Calculations on a Zn atom (bonded to 4 O; 2.36 Å from the defect) at an O vacancy holding one H (charge -1; as H on metal; the missing O was bonded to 2 In and 2 Zn; nearest metals Zn at 1.9 Å, In at 2.1 Å, Zn at 2.4 Å, In at 2.5 Å and Zn at 2.9 Å) in amorphous indium-zinc oxide (1:2 In:Zn) with DFT (r2SCAN) (remark: such values missed their lab check; a learned potential made the glass; it may ionize in a larger cell; metals trap two of the electrons, and in HSE06 such forms are almost never as stable as charge +1; includes a lasting rearrangement of the glass) yield a ⁶⁷Zn C_Q of 39.8 MHz and a η$_{Q}$ of 0.07.

With HSE06 on r2SCAN geometries, we obtain for a Zn atom (bonded to 4 O at 1.91 to 2.01 Å) in amorphous gallium-zinc oxide (1:1 Ga:Zn) (quenched sample no. 6, free of defects) (remark: such values missed their lab check; a learned potential made the glass) a ⁶⁷Zn C_Q of 19.1 MHz.